First-principles data

DFT-r2SCAN predicts that LaRhGe<sub>2</sub> (Cmcm) has a net magnetization of 0.00 Bohr magnetons per atom.